Calculated properties

SnPbSe₂ (P4/mmm)
functional: B3LYP
remark: doubtful: it includes the strain energy of another functional's geometry
alloy formation enthalpy from the Fm-3m parent compounds PbSe and SnSe: 2.456 meV/atom

SnPb₃Se₄ (Pm-3m)
functional: r2SCAN
alloy formation enthalpy from the Fm-3m parent compounds PbSe and SnSe: 5.729 meV/atom

Sn₃PbSe₄ (Pm-3m)
functional: PBE0
remark: doubtful: it includes the strain energy of another functional's geometry
alloy formation enthalpy from the Fm-3m parent compounds PbSe and SnSe: 2.053 meV/atom